crystal & symmetry & case & functional & remark & lattice contribution to the thermal conductivity at 200 K [W/mK] & lattice contribution to the thermal conductivity at 400 K [W/mK] & lattice contribution to the thermal conductivity at 600 K [W/mK] \\
\hline
zincblende GeSi & F$\bar{4}$3m & tungsten on the germanium site, ordered host, 1×10²⁰ defects per cm³ in charge state -2, excluding free-carrier scattering & PBEsol (partly with r2SCAN force constants) + T-matrix and Boltzmann transport & the same calculation in r2SCAN missed its lab check on dopants that give free carriers; from a small supercell, whose images affect the defect strongly; the real, disordered material conducts heat much less well & 52.4 & 30.8 & 22.9 \\
wurtzite AlN & P63mc & interstitial Au, charge +1, no free-carrier scattering, 1e20 defects/cm³, averaged over directions & PBEsol (partly with r2SCAN force constants) + T-matrix and Boltzmann transport & the same calculation in r2SCAN missed its lab check on dopants that give free carriers; the defect's scattering is probably a little low; rough, as an atom is too loosely held to be harmonic & 85.4 & 66.2 & 52.9 \\
wurtzite beryllium oxide & - & interstitial boron atom, +3 charge state, 1 × 10²⁰ defects per cm³, excluding scattering by free carriers, isotropic average & HSE06 (partly with r2SCAN force constants) + T-matrix and Boltzmann transport & the same calculation in r2SCAN missed its lab check on dopants that give free carriers; the defect's scattering is probably a little low & 247 & 124 & 90.5 \\
indium phosphide & - & boron on the phosphorus site, defect conc. 1E20/cm³, zero charge, 2 unpaired e⁻ & HSE06 (partly with r2SCAN force constants) + T-matrix and Boltzmann transport & the same calculation in r2SCAN missed its lab check; leaves out scattering by the defect's spin or reorientation; rough, as its electronic state depends on the k-points & 19.8 & 14.0 & 10.9 \\